{"compound": "F3 Nb4 S8 Si1", "space_group": "R3m", "method": "vdW-DF3-opt2", "cell volume per atom [A^3/atom]": 20.6}
{"compound": "Bi1 Ga1 Se3", "space_group": "Ama2", "method": "G0W0 with spin-orbit coupling", "calculated band gap Eg [eV]": 1.82}
{"compound": "Ge2 Pt3", "space_group": "Cmcm", "method": "r2SCAN meta-GGA", "rigidity modulus [GPa]": 54, "Young's modulus of elasticity [GPa]": 149}
{"compound": "Ba2Fe2OSe2F2", "space_group": "I4/mmm", "method": "r2SCAN meta-GGA", "net magnetization [Bohr magnetons per atom]": 0.00}
{"compound": "tantalum trialuminide (TaAl3)", "space_group": "Pm-3m", "system": "(111) surface plane", "method": "r2SCAN meta-GGA", "surface energy γ [J/m2]": 0.84}
{"compound": "Cd4 S3 Se1", "space_group": "I4/mmm", "method": "r2SCAN meta-GGA", "cell volume per atom [A^3/atom]": 21.0}
{"compound": "Au38 Cs1 Y18", "space_group": "Fmm2", "method": "r2SCAN meta-GGA", "net magnetization [Bohr magnetons per atom]": 0.00}
{"compound": "C1 N2 Ta6", "space_group": "P-31m", "system": "(2-1-11) surface plane", "method": "DFT (PBEsol)", "surface energy γ [J/m2]": 3.18}
{"compound": "Ni5 Zr1", "space_group": "P6_3mc", "method": "r2SCAN meta-GGA", "degree of current spin polarization (negative when minority-spin dominated) [%]": -18, "lowest plasma frequency ωp along any direction [eV]": 1.67, "maximum plasma frequency over all directions [eV]": 2.57, "resistivity–MFP product [10⁻¹⁶ Ω m²]": 23.0, "ρ × λ (best axis) [10⁻¹⁶ Ω m²]": 19.1, "resistivity–mean free path product along the least favorable axis [10⁻¹⁶ Ω m²]": 39.1}
{"compound": "Ra2CdO3", "space_group": "Cmc21", "system": "gap: HSE06", "method": "the Bethe-Salpeter equation (on r2SCAN's bands, from HSE06's gap)", "optical gap (first bright exciton, based on the HSE06 fundamental gap) [eV]": 2.19}
{"compound": "Ba1 La1 Pd1 Pt1", "space_group": "Pmmn", "method": "r2SCAN+rVV10", "formation enthalpy [eV per atom]": -0.85}
{"compound": "Be1 Cd11 O24 Sr1 Zn11", "space_group": "P1", "method": "B3LYP", "cell volume per atom [A^3/atom]": 14.2}